crystal	space group	functional	result	experiment
hexagonal RbZrBr₃	P6₃/mmc	DFT-PBEsol	density 4.532 g/cm³; mean distance to the nearest neighbour 2.930 Å; lattice constant a 7.835 Å; mean distance from the Zr site to its 8 nearest neighbours 2.790 Å	-
C2ZnN2Se2	P21/c	r²SCAN+D3(BJ)	density 3.396 g/cm³; mean distance to the nearest neighbour 1.458 Å; lattice constant a 5.481 Å; lattice constant b 3.904 Å; lattice constant c 12.60 Å; β of the conventional cell 92.85 °	-
cubic BeTiIrAl	F-43m	DFT-HSE06	density 8.723 g/cm³; mean distance to the nearest neighbour 2.575 Å; lattice constant a 5.946 Å; mean distance from the Be site to its 8 nearest neighbours 2.575 Å	-
Mn5Pt	P-62m	DFT-r2SCAN	density 11.61 g/cm³; mean distance to the nearest neighbour 2.469 Å; lattice constant a 4.411 Å; lattice constant c 3.990 Å; mean distance from the Pt site to its 12 nearest neighbours 2.533 Å	-
rhombohedral TaWS₃Se	R3m	rev-vdW-DF2	density 7.809 g/cm³; mean distance to the nearest neighbour 2.467 Å; lattice constant a 3.277 Å; lattice constant c 37.03 Å; mean distance from the Ta site to its 6 nearest neighbours 2.518 Å	-
tetragonal Mn₂FePt₂CoAl₂	P-4m2	DFT-PBEsol	density 10.85 g/cm³; mean distance to the nearest neighbour 2.549 Å; lattice constant a 4.170 Å; lattice constant c 5.884 Å; mean distance from the Pt site to its 8 nearest neighbours 2.552 Å	-
wurtzite HgS	-	DFT-r2SCAN	density 7.375 g/cm³; mean distance to the nearest neighbour 2.569 Å; lattice constant a 4.201 Å; lattice constant c 6.854 Å; shortest distance from Hg to another atom 2.569 Å	HgS (cinnabar, P3121): density = 8.1 g/cm³
Nd2Ni4AlSi3	P-4m2	DFT-PBEsol	density 6.894 g/cm³; mean distance to the nearest neighbour 2.478 Å; lattice constant a 3.968 Å; lattice constant c 9.705 Å; mean distance from the Nd site to its 16 nearest neighbours 3.086 Å	-